First-principles data

formula	space group	system	theory	remark	defect formation energy [eV]
Zr4C3P	R-3m	neutral point defect N_i, 32-atom host supercell, chemical potentials taken from the elemental phases	PET-OMat-S (machine-learned potential)	-	1.66
Cs2SnCl2I2	I4/mmm	neutral point defect Sn_I, 35-atom host supercell, chemical potentials taken from the elemental phases	HSE06	-	4.03
Pt5Ag3	Cmmm	neutral point defect V_Pt (site 3 of 3), platinum-rich, 32 atoms/cell	PET-OMat-S (machine-learned potential)	-	0.97
Pt5Al	P4/mmm	neutral Al vacancy, 54-atom cell, Al-rich	HSE06	doubtful: it includes the strain energy of another functional's geometry	2.87
SrLa3Rh8	R3m	neutral point defect V_La (next to 4 La and 12 Rh), 36-atom host supercell, chemical potentials taken from the elemental phases	r²SCAN+SOC	doubtful: it includes the strain energy of another functional's geometry	2.76
TaW6Mo	Cmmm	neutral point defect V_Mo, 32-atom host supercell, chemical potentials taken from the elemental phases	PBEsol	-	4.28
TiNb2Sb	P42/mmc	neutral Ti-on-Nb antisite, 32-atom cell, from the pure elements	HSE06	doubtful: it includes the strain energy of another functional's geometry	0.03
SrPd3CuB	P6/mmm	neutral point defect V_Cu, 36-atom host supercell, chemical potentials taken from the elemental phases	SevenNet-0 (machine-learned potential)	-	0.28
Ba2Ag2AsSb	P-6m2	neutral point defect V_As, 24-atom host supercell, chemical potentials taken from the elemental phases	LDA	-	3.08
CeRu4P12	Im-3	neutral Ru vacancy, 34-atom cell, from the pure elements	r²SCAN	doubtful: it includes the strain energy of another functional's geometry	5.76
ZrSn4S2Se8	P3m1	neutral point defect V_Sn (site 4 of 4), 45-atom host supercell, chemical potentials taken from the elemental phases	rVV10	-	3.89
Y8NSe3S3	R-3m	neutral Y interstitial, 30-atom cell, from the pure elements	HSE06	doubtful: it includes the strain energy of another functional's geometry	3.20
TeSe2	C2	neutral point defect V_Se, tellurium-rich, 24 atoms/cell	rVV10	-	1.06
In4AlPSb4	Cm	neutral point defect Cu_i, 30-atom host supercell, chemical potentials taken from the elemental phases	HSE06	doubtful: it includes the strain energy of another functional's geometry	1.53
ZrNbCN	Pmm2	neutral point defect V_Nb (next to 4 C and 2 N), 32-atom host supercell, chemical potentials taken from the elemental phases	HSE06	doubtful: it includes the strain energy of another functional's geometry	4.56
NbTi5C6	P-3m1	neutral C vacancy (site 1 of 3), 48-atom cell, from the pure elements	MACE-MPA-0 (machine-learned potential)	-	0.75
Zr3SiO8	I-42m	neutral point defect V_Zr (8-fold site), 24-atom host supercell, chemical potentials taken from the elemental phases	PBEsol	-	17.04
La3TiPd12	P4/mmm	neutral point defect V_Pd (site 5 of 5), 32-atom host supercell, chemical potentials taken from the elemental phases	PET-OMAD-S (machine-learned potential)	-	1.49
Pb3CdSSe3	P1	neutral point defect Se_S, 32-atom host supercell, chemical potentials taken from the elemental phases	HSE06	doubtful: it includes the strain energy of another functional's geometry	-0.13
Rh3Bi2S2	R-3m	neutral Bi vacancy (6-fold site), 28-atom cell, from the pure elements	rev-vdW-DF2	doubtful: it includes the strain energy of another functional's geometry	2.01
SrZn3Ga9	P-1	neutral Ga vacancy (next to 8 Ga, 2 Sr and 2 Zn), 26-atom cell, from the pure elements	PBEsol	-	0.32
Cd4Zn2S3Te3	P1	neutral point defect V_Cd (site 2 of 4), 24-atom host supercell, chemical potentials taken from the elemental phases	r²SCAN	-	2.66
SrGaSi	I41md	neutral Sr vacancy, 30-atom cell, from the pure elements	PBEsol	-	3.14
Ti2VO6	P42/mnm	neutral point defect Vac_Ti, 36-atom host supercell, chemical potentials taken from the elemental phases	r²SCAN	-	8.33
SrLaO	P-1	neutral point defect V_La (site 2 of 2), 36-atom host supercell, chemical potentials taken from the elemental phases	PBEsol	-	2.36
TiTaAlC	P-6m2	neutral point defect Ne_i, 32-atom host supercell, chemical potentials taken from the elemental phases	r²SCAN	-	5.43
In6P3As2Sb	Pm	neutral point defect As_i, 24-atom host supercell, chemical potentials taken from the elemental phases	HSE06	doubtful: it includes the strain energy of another functional's geometry	2.40
YbMnSb2	P4/nmm	neutral Mn vacancy, 32-atom cell, from the pure elements	r²SCAN	-	0.70
InAl2N2P	Cm	neutral point defect V_N (site 3 of 4), 36-atom host supercell, chemical potentials taken from the elemental phases	r²SCAN+rVV10	-	3.76
UB2	P6/mmm	neutral point defect V_B, uranium-rich, 36 atoms/cell	HSE06	doubtful: it includes the strain energy of another functional's geometry	2.79
InGa4AsSb4	Cm	neutral point defect As_Ga (site 4 of 4), 30-atom host supercell, chemical potentials taken from the elemental phases	MACE-MPA-0 (machine-learned potential)	-	1.10
Sr4PtPd5P6	Immm	neutral Sr interstitial, 32-atom cell, from the pure elements	r²SCAN	-	3.32